Task: estimate the r2SCAN result for orthorhombic In₃GaPSb₃ (space group Amm2).
Answer: cell parameter a 4.436 Å, b 8.938 Å, lattice parameter c 12.61 Å, volumetric mass density 5.385 g/cm³, mean nearest-neighbour distance 2.669 Å and average distance d_avg from In to the 4 nearest atoms 2.762 Å

Q: What does WC give for Cd2Zn2SeTe3 (space group P3m1) (remark: doubtful: the gap is so narrow that the bands may be crossed or inverted)?
A: The theoretical Eg (direct) is 0.082 eV.